PET-MAD-S 1.6 (machine-learned potential) predicts that Ti8C2SeS (C222) has a ΔE$_f$ of -0.6 eV atom⁻¹. PET-OMat-S (machine-learned potential) gives a Ga1 In3 N4(010) slab (Cm, No. 8) (t$_{film}$ = 5.2 Å) a γ$_{surf}$ of 1.3 J m⁻². DFT-r2SCAN gives an Ir1 Nb1 Ta2(110) slab (Fm$\bar{3}$m, No. 225) (t$_{film}$ = 4.5 Å) a γ$_{surf}$ of 2.5 J m⁻². SCAN gives an O4 Si1 Ti1(010) slab (Pmc2$_1$, No. 26) (t$_{film}$ = 15.3 Å) an electron affinity of 3.3 eV. DFT-PBEsol predicts that a slab cut parallel to the (110) plane of Ni1 Pt1 Zn2 (~9 Å thick ({101} of the parent tetragonal lattice), outermost Ni replaced by Pd) has a work function φ of 4.9 eV. PET-MAD-S 1.6 (machine-learned potential) gives the (11-20) surface of MgHgZnS3 (P3m1) (6.0 Å film) a γ$_{surf}$ of 0.5 J m⁻². RPBE predicts that Ge2 Se1 Te1 (R3m, No. 160) has a calculated maximum gap around the Fermi energy of 0.447 eV and a calculated gap between the highest occupied and lowest unoccupied levels of 0.447 eV. DFT-r2SCAN predicts that a neutral Ru-on-Ir antisite defect in Ir1 Ru1 (R$\bar{3}$m, No. 166) (periodic cell with 32 atoms) has a density of states within about 0.4 eV of the Fermi energy of 0.941 states/eV per atom.